| crystal | system | method | remark | bond dissociation energy at 0 K [eV] |
|---|---|---|---|---|
| gas-phase dissociation NEtMe2 → CH3N(CH2)CH2CH3 + H | parent molecule: ethyldimethylamine | PBE0-D3(BJ)//ωB97X-D3(BJ) | not checked against measurements | 3.73 |
| gas-phase dissociation MoCp(CO)3 → Mo(CO)3 + Cp | - | PBE0-D3(BJ)//ωB97X-D3(BJ) | not checked against measurements | 3.82 |
| gas-phase dissociation RuMeCl3 → RuCl3 + CH3 | - | PBE0-D3(BJ)//ωB97X-D3(BJ) | not checked against measurements; a ground state's spin is unsure | 1.99 |
| gas-phase dissociation TiCl2(OMe)2 → TiCl2(OMe) + OCH3 | - | ωB97M-V//ωB97X-D3(BJ) | not checked against measurements | 3.78 |
| reaction CHF2CF2CHF2(g) → CHF2CF2CF2(g) + H(g) | parent molecule: 1,1,2,2,3,3-hexafluoropropane | PBE0-D3(BJ)//ωB97X-D3(BJ) | not checked against measurements | 4.15 |
| vapor-phase Cu(OH) splitting into one copper atom and OH | - | PBE0-D3(BJ)//ωB97X-D3(BJ) | not checked against measurements | 2.92 |
| gas-phase dissociation 4-NCC6H4NH2 → C7H5N2 (SMILES N#Cc1ccc([NH])cc1) + H | parent molecule: 4-aminobenzonitrile | PBE0-D3(BJ)//ωB97X-D3(BJ) | not checked against measurements | 3.89 |
| the gas-phase dissociation Mo(PF3) → Mo + PF3 | - | PBE0-D3(BJ)//ωB97X-D3(BJ) | not checked against measurements; a ground state's spin is unsure | 0.18 |
| the gas-phase dissociation Ga(NMe2) → Ga + NMe2 | - | CCSD(T)//ωB97X-D3(BJ) | not checked against measurements | 3.19 |
| gas-phase dissociation hfac → CF3CCHC(O)CF3 + O | parent molecule: the neutral radical of the hexafluoroacetylacetonato ligand | ωB97M-V//ωB97X-D3(BJ) | not checked against measurements | 5.43 |
| vapor-phase La(OH) splitting into one lanthanum atom and OH | - | r²SCAN-D4//ωB97X-D3(BJ) | not checked against measurements; an atom's spin-orbit lowering may be too small | 5.20 |
| dissociation of gaseous MgBr(OH) into MgBr and OH | - | ωB97M-V//ωB97X-D3(BJ) | not checked against measurements | 4.64 |
| the gas-phase dissociation PtI2 → PtI + I | - | B2GP-PLYP-D3(BJ)//ωB97X-D3(BJ) | not checked against measurements; includes a large, rough spin-orbit shift | 2.61 |
| dissociation of gaseous NiO(OH) into NiO and OH | - | r²SCAN-D4//ωB97X-D3(BJ) | not checked against measurements | 3.54 |
| dissociation of gaseous CF3SO3H into CF3SO2 and OH | parent molecule: trifluoromethanesulfonic acid | ωB97M-V//ωB97X-D3(BJ) | not checked against measurements | 3.73 |
| the gas-phase dissociation MoO2Cl2 → MoO2Cl + Cl | - | B2GP-PLYP-D3(BJ)//ωB97X-D3(BJ) | not checked against measurements | 4.36 |